DFT results

Ga4TeSe3 [P3m1] was studied in HSE06 hybrid DFT, where its calculated electronic band gap equals 1.40 eV.